Computed values

Calculations on Pr-doped tetragonal (P42/nmc) Hf$_{0.5}$Zr$_{0.5}$O$_{2}$ with Pr on 18.8% of cation sites and compensating vacancies on 4.69% of O sites (stress-free, one quasi-random Hf13Zr13Pr6O61 cell) with r²SCAN (remark: the same calculation in r2SCAN+rVV10 missed its lab check; the tetragonal cell is distorted, and is tetragonal only on average; the cell is held, and may deform if free; nearer to cubic than to tetragonal) yield an average low-frequency dielectric constant at constant strain of 29.8, a lowest eigenvalue of the clamped static dielectric tensor of 27.0, a middle eigenvalue of the static dielectric tensor at fixed strain of 29.4 and a largest principal static dielectric constant at fixed strain of 33.0.

With r²SCAN+rVV10 with PBEsol's Born charges and ε∞, we obtain for perovskite GdScO3 ((111) film at +2% biaxial strain, space group P21/c, pseudocubic axes a ≤ b ≤ c, single domain at 0 K and fixed strain) (remark: not checked against measurements) an average total (electronic + ionic) dielectric constant of 25.2, an out-of-plane static dielectric constant of 26.3, an ε$_{s}$ along a of 23.1, a total (electronic + ionic) dielectric constant along b of 23.1 and a static dielectric constant along c of 29.4.

With LDA, we obtain for Ag-doped m-Hf$_{0.5}$Zr$_{0.5}$O$_{2}$ (P21/c), 6.25 cat% Ag, with 4.69% compensating O vacancies (stress-free, one quasi-random Hf15Zr15Ag2O61 cell) an average low-frequency dielectric constant at constant strain of 17.8, a lowest eigenvalue of the clamped static dielectric tensor of 15.1, a middle eigenvalue of the static dielectric tensor at fixed strain of 18.6 and a largest principal static dielectric constant at fixed strain of 19.6.

Calculations on tetragonal (P42/nmc) ZrO$_{2}$ co-doped with 3.12 at.% Si and 3.12 at.% Sn (cation basis) (stress-free, one quasi-random Zr30SiSnO64 cell) with r²SCAN+rVV10 (remark: this method missed its lab check) yield an average low-frequency dielectric constant at constant strain of 44.4, a lowest eigenvalue of the clamped static dielectric tensor of 19.2, a middle eigenvalue of the static dielectric tensor at fixed strain of 55.7 and a largest principal static dielectric constant at fixed strain of 58.2.

With GGA-PBEsol, we obtain for polar orthorhombic (Pca21) ZrO2 with Ca on 3.12% of the cation sites and W on 3.12% of the cation sites (stress-free, one quasi-random Zr30CaWO64 cell) an average low-frequency dielectric constant at constant strain of 27.1, a clamped static relative permittivity along a (long axis) of 23.3, a low-frequency dielectric constant along [010], clamped cell of 29.6 and an ε$_{33}$^S (static, polar axis c) of 28.6.

Calculations on Lu-doped m-HfO$_{2}$ (P21/c), 6.25 cat% Lu, with 1.56% compensating O vacancies (clamped to the polar phase's (001) plane at -2% biaxial strain, in its own lowest orientation, one quasi-random Hf30Lu2O63 cell) with GGA-PBEsol (remark: not checked against measurements) yield an average low-frequency dielectric constant at constant strain of 17.1, a static permittivity normal to the film at fixed strain, with its long axis along the film's normal and its twofold axis in the film's plane of 14.9, a mean optical dielectric constant of 4.94, a lowest eigenvalue of the clamped static dielectric tensor of 14.5, a middle eigenvalue of the static dielectric tensor at fixed strain of 17.9 and a largest principal static dielectric constant at fixed strain of 18.8.

With r²SCAN+rVV10, we obtain for monoclinic (P21/c) Hf$_{0.5}$Zr$_{0.5}$O$_{2}$ where La occupies 3.12% of the cation sites and H occupies 1.56% of the anion sites (stress-free, one quasi-random Zr16Hf15LaO63H cell) an average low-frequency dielectric constant at constant strain of 18.9, a lowest eigenvalue of the clamped static dielectric tensor of 15.6, a middle eigenvalue of the static dielectric tensor at fixed strain of 19.8 and a largest principal static dielectric constant at fixed strain of 21.3.

Calculations on polar orthorhombic (space group No. 29) HfO$_{2}$ with Mg on 3.12% of cation sites, compensating V_O on 1.56% and uncompensated V_O on 3.12% of O sites (stress-free, one quasi-random Hf31MgO61 cell) with GGA-PBEsol (remark: not checked against measurements) yield an average low-frequency dielectric constant at constant strain of 22.3, a mean optical dielectric constant of 5.45, a clamped static relative permittivity along a (long axis) of 19.9, a low-frequency dielectric constant along [010], clamped cell of 24.0 and an ε$_{33}$^S (static, polar axis c) of 23.1.